crystal, functional, net change in energy since the start [eV]
"Si: the Si(001) surface with 1 Ge and 3 O added, and 1 Si removed, structure 8ddc9d", r2SCAN meta-GGA, -5.68